{"formula": "HfNbRu2", "sg": "Fm-3m", "xc": "r²SCAN", "average volume of hafnium atoms by Bader partitioning [Å³]": 12.5, "average volume of niobium atoms by Bader partitioning [Å³]": 13.8, "average volume of ruthenium atoms by Bader partitioning [Å³]": 19.4}
{"formula": "Sr2CoO4", "sg": "Cmce", "xc": "r2SCAN+U shifted to the HSE06 gap", "calculated offset of the absorption onset above the band gap [eV]": 0.20, "energy at which direct absorption first reaches 10 per micrometre [eV]": 2.11, "direct contribution to the absorption coefficient at 589 nm [per μm]": 8.8, "photovoltaic efficiency limit of a 0.5 μm film from direct optical transitions [%]": 20.9}